Calculated properties

amorphous InGaZnO₄ quenched at 3 K/ps, In atom (bonded to 5 O; 3.17 Å from the defect) at interstitial H (charge -1; as a hydroxyl; nearest metals Ga at 2.3 Å, Ga at 2.5 Å, In at 2.7 Å, In at 2.9 Å and Ga at 2.9 Å) by LAK on r2SCAN geometries (remark: such values missed their lab check, which had only other elements; a learned potential made the glass; it may ionize in a larger cell; metals trap two of the electrons, and in HSE06 such forms are almost never as stable as charge +1; includes a lasting rearrangement of the glass) → ¹¹⁵In C_Q 329 MHz